Simulation summary

In at the Mo/TiN coincidence phase boundary, (110) plane of Mo against the N-terminated (111) plane of TiN, area per solute 0.98 nm², supercell with 14:13 surface cells, rotation angle 0.8°, in-plane strains in TiN of 0.2% and -2.7%
functional: DFT (r2SCAN)
remark: not checked against measurements; an idealized interface, with no sites tried inside the TiN; the fracture surfaces are metastable
free-surface segregation energy, solute on the TiN fracture surface, referenced to a substitutional site in bulk molybdenum (negative if bound): -2.52 eV